Computed values

[DFT-r2SCAN] LiOsGe2O6 (Fm-3m): ΔEf = -0.89 eV per atom
[PET-MAD-S 1.6 (machine-learned potential)] Mo₄ZrN₅ (Immm): ΔEf = -0.57 eV per atom
[PBE+D4] zinc-blende CdSe (F-43m) (remark: without LO-TO splitting): highest phonon wavenumber at q = 0 (without LO–TO splitting) = 169 cm-1; vs observed: zone-centre TO phonon = 169 cm⁻¹ (zincblende, 300 K)
[DFT-PBE] Na₄Ca₂CS₂ (P4/mmm): ΔEf = -0.25 eV per atom